First-principles data

Calculations on Se-site Bi in free-standing 2H-WSe2 single layer with DFT-HSE06 (remark: such sites, shapes and spins missed their lab check) yield a nearest-neighbor Bi–W distance in charge state -1 of 2.83 Å and a Bader charge of the Bi atom in charge state -1 of 0.06 e.